Calculated properties

gaseous NbF5(py), name: pentafluoro(pyridine)niobium | ωB97X-D3(BJ) | min. Nb-F distance (centre to ligand) 1.847 Å | longest Nb–F distance from the central atom to a ligand 1.877 Å | distance between Nb and N 2.311 Å | narrowest F–Nb–F angle 88 degrees | largest F–Nb–F bond angle 163 degrees | smallest angle subtended at niobium by its fluorine and nitrogen neighbours 81 degrees